Calculated properties

surface-bound Al(CH₃CH(CH₂)CH₃)Cl₂ on RuAl (100), Al-terminated by rev-vdW-DF2 → shortest Al-Ru distance (adsorbate Al, surface Ru) 2.55 Å, shortest adsorbate-surface Al-Al bond length 2.81 Å, shortest Cl-Al distance (adsorbate Cl, surface Al) 2.38 Å, Al–C bond length in the adsorbate 1.99 Å, maximum C–C bond distance in the adsorbate 1.54 Å, longest Al-Cl bond length in the adsorbate 2.36 Å
AlHMe2 adsorbed on Ru(0001), with a full layer of H in fcc hollows, not dissociated, surface concentration 0.99E14 cm-2 by r²SCAN+rVV10 (remark: a bond of the surface opens) → shortest adsorbate–surface Al–Ru distance 2.70 Å, shortest adsorbate–surface H–Ru distance 1.67 Å, largest Al-H bond length change upon adsorption 0.220 Å, largest Al-C bond length change upon adsorption 0.021 Å